Computed values

HSE06 + one-dimensional multiphonon theory gives a complex of a hydrogen interstitial and hafnium replacing aluminum (H_i–Hf_Al) in sapphire (Al2O3) (net magnetization 0 μB (q = +2), 1 μB (q = +1), metastable geometry for q = +2) (remark: one charge is never the lowest (negative U); the pair isn't bound at some charges; one vibration describes it poorly; depends on where the coupling is taken; such values missed their lab check badly, and real capture can be far faster) a direct nonradiative multiphonon hole capture cross section at T = 300 K, initial charge state +1 of 2.3e-18 cm², a direct nonradiative multiphonon hole capture cross section at T = 150 K, initial charge state +1 of 2.9e-19 cm², a direct nonradiative multiphonon hole capture cross section at T = 450 K, initial charge state +1 of 6.1e-18 cm², a hole capture coefficient C_p at 300 K by direct multiphonon capture, initial charge state +1 of 1.8e-11 cm³/s and an activation energy of the hole capture cross section near 300 K for charge state +1 of 0.07 eV. DD-r2SCAN + one-dimensional multiphonon theory with HSE06 coupling predicts that a complex of titanium replacing silicon and beryllium replacing silicon (Ti_Si–Be_Si) in 4H-CSi (on a hexagonal Si lattice site and a quasi-cubic Si lattice site, respectively, total spin moment 1 μB in the -1 charge state and 0 μB in the -2 charge state) (remark: the carrier changes its orbital on the way; such values missed their lab check badly, and real capture can be far faster) has a direct multiphonon electron capture cross-section at 300 K, charge state -1 of 4.2e-23 cm². DD-r2SCAN + one-dimensional multiphonon theory with HSE06 coupling predicts that a complex of a fluorine interstitial and fluorine replacing oxygen (F_i–F_O) in GaInO4Zn in #10 (ordered-cation model, O site with local environment Ga×2, Zn×2, mean 1.99 Å, N↑ − N↓ equivalent to 1 μB at q = +1 and 0 μB at q = 0) (remark: other routes probably dominate; such values missed their lab check badly, and real capture can be far faster) has a direct multiphonon electron capture cross-section at 300 K, charge state +1 of 2.1e-18 cm². HISS + one-dimensional multiphonon theory with HSE06 coupling gives a complex of a zinc-site vacancy and silver replacing zinc (V_Zn–Ag_Zn) in zincite (OZn) (M_tot = 1 μ_B at q = 0, M_tot = 0 μ_B at q = -1) (remark: a lower electronic state was found; such values missed their lab check badly, and real capture can be far faster) a direct multiphonon electron capture cross-section at 300 K, charge state 0 of 1.8e-19 cm². r2SCAN + one-dimensional multiphonon theory with HSE06 coupling gives Ni on Ti's site in anatase TiO2 in I41/amd (net spin 2 μB at charge +2 and 1 μB at charge +1) (remark: the same atoms are lower as another defect; one charge would lose its carrier to a band; the host also self-traps holes; from an extrapolated curve; such values missed their lab check badly, and real capture can be far faster) a direct nonradiative multiphonon hole capture cross section at T = 300 K, initial charge state +1 of 4.7e-20 cm². HISS + one-dimensional multiphonon theory with HSE06 coupling gives a complex of tantalum replacing hafnium and barium replacing hafnium (Ta_Hf–Ba_Hf) in monoclinic HfO2 in #14 (M_tot = 1 μ_B at q = -2, M_tot = 2 μ_B at q = -3) (remark: the spin is unsure; the pair isn't bound at some charges; such values missed their lab check badly, and real capture can be far faster) a direct multiphonon electron capture cross-section at 300 K, charge state -2 of 1.1e-20 cm². r2SCAN + one-dimensional multiphonon theory with HSE06 coupling gives Au on Si's site next to Ge on Si's site in diamond cubic Si in Fd-3m (net spin 3 μB at charge 0 and 2 μB at charge -1, in a metastable form at charge -1) (remark: the spin is unsure; the pair isn't bound at some charges; the carrier changes its orbital on the way; from an extrapolated curve; other routes probably dominate; such values missed their lab check badly, and real capture can be far faster) a direct multiphonon electron capture cross-section at 300 K, charge state 0 of 2.8e-17 cm² and a direct nonradiative multiphonon hole capture cross section at T = 300 K, initial charge state -1 of 2.8e-19 cm². HSE06 + one-dimensional multiphonon theory predicts that a tantalum interstitial (Ta_i) in alpha-GaN (net magnetization 1 μB (q = +4), 0 μB (q = +3), metastable geometry for q = +4) (remark: the same atoms are lower as another defect; an unsure charge correction; other routes probably dominate; the repulsion is overstated; such values missed their lab check badly, and real capture can be far faster) has a direct nonradiative multiphonon hole capture cross section at T = 300 K, initial charge state +3 of 4.5e-23 cm², a direct nonradiative multiphonon hole capture cross section at T = 450 K, initial charge state +3 of 2.6e-22 cm², a hole capture coefficient C_p at 300 K by direct multiphonon capture, initial charge state +3 of 4.5e-16 cm³/s and an activation energy of the hole capture cross section near 300 K for charge state +3 of 0.12 eV. r2SCAN + one-dimensional multiphonon theory with HSE06 coupling predicts that a complex of an indium-site vacancy and titanium replacing indium (V_In–Ti_In) in bixbyite In2O3 in #206 (6-fold O-coordinated In site (mean distance 2.18 Å) and 6-fold O-coordinated In site (mean distance 2.19 Å), total magnetic moment 1 μB for q = +1 and 0 μB for q = 0) (remark: one charge is never the lowest (negative U); a lower electronic state was found; other routes probably dominate; such values missed their lab check badly, and real capture can be far faster) has a direct multiphonon electron capture cross-section at 300 K, charge state +1 of 4.6e-18 cm². HSE06 + one-dimensional multiphonon theory predicts that rhenium replacing titanium (Re_Ti) in tetragonal O3SrTi (M_tot = 2 μ_B at q = +1, M_tot = 3 μ_B at q = 0) (remark: the carrier changes its orbital on the way; depends on the cell's size; may include a distortion of the host itself; such values missed their lab check badly, and real capture can be far faster) has a direct multiphonon electron capture cross-section at 300 K, charge state +1 of 1.6e-14 cm², a direct multiphonon electron capture cross-section at 150 K, charge state +1 of 2.5e-14 cm², a direct multiphonon electron capture cross-section at 450 K, charge state +1 of 1.1e-14 cm², a direct multiphonon rate coefficient for electron capture at T = 300 K into the defect with initial charge q = +1 of 1.8e-07 cm³/s and an E_σ for electron capture near 300 K, initial charge state q = +1 of -0.02 eV.